Mo1 S1 Se3 Ti1 in P6̄m2, No. 187, Sb dopant on a Ti site, 1-in-6 replacement; rev-vdW-DF2; energy of substitution 4.0 eV
ZnGaNO in Pca21, Ti substituting for Ga, 1 in 8; PET-OMAD-S+D3(BJ) (machine-learned potential); energy of substitution -1.7 eV
C4 Ti3 W1 in I4/mmm, No. 139, vanadium dopant on a W site, 1-in-4 replacement; r2SCAN+SOC (remark: doubtful: it includes the strain energy of another functional's geometry); energy of substitution -0.7 eV
Cd1 S7 Zn6 in R3m, No. 160, Hg dopant on a Zn site (site 2 of 6), 1-in-18 replacement; SG4; energy of substitution 1.3 eV
Rh1 V1 in P4/mmm, No. 123, Co dopant on a Rh site, 1-in-16 replacement; PET-OMat-S (machine-learned potential); energy of substitution 0.6 eV
cubic double perovskite strontium aluminum niobate, Ta dopant on a Nb site, 1-in-4 replacement; MS1 (remark: doubtful: it includes the strain energy of another functional's geometry); energy of substitution -0.4 eV
As1 Au1 Pd5 in P4/mmm, No. 123, In dopant on a Pd site (11-fold site), 1-in-20 replacement; PBEsol; energy of substitution -0.1 eV
Al1 Au4 Sn3 Sr2 in P4̄m2, No. 115, Eu dopant on a Sr site, 1-in-6 replacement; r²SCAN (remark: doubtful: it includes the strain energy of another functional's geometry); energy of substitution -0.1 eV
C2 Ca1 Rh1 Ru1 in I4̄m2, No. 119, Mn dopant on a Ru site, 1-in-5 replacement; MACE-MPA-0 (machine-learned potential); energy of substitution -0.3 eV
Al2 Co2 Si1 in P3̄m1, No. 164, Cd dopant on an Al site, 1-in-12 replacement; LDA (remark: doubtful: it includes the strain energy of another functional's geometry); energy of substitution 1.8 eV
Hf3Si2 in P4/mbm, Y substituting for Hf (6-fold site), 1 in 18; r²SCAN; energy of substitution 0.7 eV
half-Heusler TiPtGe in F4̄3m, No. 216, Mg dopant on a Ti site, 1-in-8 replacement; HSE06 (remark: doubtful: it includes the strain energy of another functional's geometry); energy of substitution 2.1 eV
scheelite-type barium molybdate(VI), Mn dopant on a Mo site, 1-in-4 replacement; r²SCAN (remark: doubtful); energy of substitution 3.6 eV
orthorhombic perovskite strontium hafnium oxide in Pnma, No. 62, In dopant on a Hf site, 1-in-8 replacement; PET-OMat-S (machine-learned potential); energy of substitution 7.0 eV
ordered HgS₀.₂₅Se₀.₇₅ in P3m1, No. 156, P dopant on a S site, 1-in-4 replacement; r²SCAN; energy of substitution 1.2 eV
Cd1 Cu2 S4 Si1 in Pmn2₁, No. 31, vanadium dopant on a Cd site, 1-in-4 replacement; PBEsol; energy of substitution 0.8 eV
Ti4 Zn1 in I4/mmm, No. 139, Ta dopant on a Ti site (next to 12 Ti), 1-in-20 replacement; r²SCAN; energy of substitution 0.1 eV
ordered Sn₀.₂Ge₀.₈S₀.₄Te₀.₆ in Cm, No. 8, Se dopant on a S site (3-fold site), 1-in-6 replacement; LAK (remark: doubtful: it includes the strain energy of another functional's geometry); energy of substitution -0.4 eV
ordered InP₀.₅As₀.₂₅Sb₀.₂₅ in Cm, No. 8, Ge dopant on an As site (site 2 of 2), 1-in-6 replacement; r2SCAN+SOC (remark: doubtful: it includes the strain energy of another functional's geometry); energy of substitution 1.2 eV
Ba1 Cl4 Pd1 in Pbcn, No. 60, Ga dopant on a Pd site, 1-in-4 replacement; r²SCAN; energy of substitution -0.5 eV
C3 Ta2 Ti1 V3 in P3m1, No. 156, W dopant on a vanadium site (site 1 of 3), 1-in-12 replacement; PBEsol; energy of substitution 0.3 eV
La4 Mg1 Ru1 in F4̄3m, No. 216, Pt dopant on a Ru site, 1-in-4 replacement; BEEF-vdW (remark: doubtful: it includes the strain energy of another functional's geometry); energy of substitution -1.6 eV
η-Ti₃Cu₃O, Cl dopant on an O site, 1-in-4 replacement; PBEsol (remark: doubtful: two programs disagree under PBEsol); energy of substitution 4.7 eV
Ge9 Pd25 in P3̄, No. 147, Si dopant on a Ge site (8-fold site), 1-in-9 replacement; r²SCAN; energy of substitution -0.6 eV
In1 Mo1 Nb14 in P4/mmm, No. 123, Ta dopant on a Nb site (site 2 of 5), 1-in-28 replacement; HSE06; energy of substitution 0.0 eV
Co1 O2 Pt1 in R3̄m, No. 166, Al dopant on a Pt site, 1-in-7 replacement; r²SCAN; energy of substitution -2.9 eV
Cl2 Cu1 Ga1 I2 in P1, No. 1, Br dopant on a Cl site (site 1 of 2), 1-in-12 replacement; r2SCAN+D4 (remark: doubtful: it includes the strain energy of another functional's geometry); energy of substitution 0.3 eV
Cu2 Ge1 Te4 Zn1 in I4̄2m, No. 121, vanadium dopant on a Zn site, 1-in-5 replacement; SevenNet-l3i5 (machine-learned potential); energy of substitution 0.9 eV
Al4 Co1 Ir2 Ni1 in P4/mmm, No. 123, Fe dopant on a Ni site, 1-in-4 replacement; r2SCAN+rVV10; energy of substitution 0.8 eV
In1 Sb1 Se3, Hg dopant on an In site in a sheet, 1-in-4 replacement; PET-OMat-S (machine-learned potential); energy of substitution 1.3 eV
Se2 Te1 Zn3 in C222, No. 21, Fe dopant on a Zn site (next to 3 Se and 1 Te), 1-in-12 replacement; PBEsol; energy of substitution 1.7 eV
Pt1 Zn3 in Pm3̄m, No. 221, Cu dopant on a Pt site, 1-in-8 replacement; HSE06 (remark: doubtful); energy of substitution 1.6 eV